DFT results

Calculations on Ag1 Nb8 (I4/mmm, tetragonal) with GFN1-xTB (tight binding) (remark: without LO-TO splitting) yield an ω_max(Γ) of 207 cm^-1.
With PBEsol, we obtain for a 2D sheet of Hf3 S8 Ti1 an E_vac − E_VBM of 6.14 eV.
With LDA, we obtain for C1 N3 Ti2 Zr2 (R3m, rhombohedral) (under uniaxial strain of -1.2% in the [0001] direction) a D(E) averaged from about 0.2 eV below to about 0.2 eV above EF of 0.352 states/eV per atom.
Calculations on Au1 Pd1 Sn6 (R3̄, rhombohedral) with PBEsol (remark: without LO-TO splitting) yield an ω_max(Γ) of 188 cm^-1.